Calculated properties

| compound | symmetry | method | result |
|---|---|---|---|
| BiP3O9 | C2221 | r²SCAN | per-atom electron population of the occupied O(2p) states 5.0; DOS-weighted average of E − E_VBM over occupied O 2p states -2.87 eV |
| CdV2O4 | I41/a | r2SCAN+U | per-atom electron population of the occupied Cd(4d) states 9.9; DOS-weighted average of E − E_VBM over occupied Cd 4d states -8.15 eV; per-atom electron population of the occupied V(3d) states 3.1; DOS-weighted average of E − E_VBM over occupied V 3d states -2.29 eV; per-atom electron population of the occupied O(2p) states 5.1; DOS-weighted average of E − E_VBM over occupied O 2p states -4.25 eV |
| BaMnPuO6 | P-31c | r2SCAN+U | per-atom electron population of the occupied Pu(5f) states 4.7; DOS-weighted average of E − E_VBM over occupied Pu 5f states -1.89 eV; per-atom electron population of the occupied O(2p) states 4.7; DOS-weighted average of E − E_VBM over occupied O 2p states -2.66 eV |
| Tl2MnSnF6 | R-3 | r2SCAN+U | per-atom electron population of the occupied Sn(5s) states 1.8; DOS-weighted average of E − E_VBM over occupied Sn 5s states -4.15 eV; per-atom electron population of the occupied Sn(5p) states 0.8; DOS-weighted average of E − E_VBM over occupied Sn 5p states -5.72 eV; per-atom electron population of the occupied F(2p) states 5.7; DOS-weighted average of E − E_VBM over occupied F 2p states -4.72 eV |
| monazite-type CaSO4 | - | r²SCAN | per-atom electron population of the occupied S(3p) states 1.2; DOS-weighted average of E − E_VBM over occupied S 3p states -6.13 eV; per-atom electron population of the occupied O(2p) states 5.0; DOS-weighted average of E − E_VBM over occupied O 2p states -2.82 eV |
| KNa5H6 | C2/m | r²SCAN | per-atom electron population of the occupied K(3p) states 6.0; DOS-weighted average of E − E_VBM over occupied K 3p states -12.72 eV; per-atom electron population of the occupied H(1s) states 1.6; DOS-weighted average of E − E_VBM over occupied H 1s states -0.77 eV |
| BaCaPd2Zn2 | P-3m1 | r²SCAN | per-atom electron population of the occupied Ba(5p) states 6.0; band center ε_5p − E_F of occupied Ba states -13.98 eV; per-atom electron population of the occupied Pd(4d) states 9.7; band center ε_4d − E_F of occupied Pd states -2.95 eV; per-atom electron population of the occupied Zn(3d) states 10; band center ε_3d − E_F of occupied Zn states -7.43 eV |
| Hf2ZnAl3 | P63/mmc | r²SCAN | per-atom electron population of the occupied Hf(5d) states 3.3; band center ε_5d − E_F of occupied Hf states -1.79 eV; per-atom electron population of the occupied Zn(3d) states 9.9; band center ε_3d − E_F of occupied Zn states -7.74 eV; per-atom electron population of the occupied Al(3p) states 2.5; band center ε_3p − E_F of occupied Al states -3.71 eV |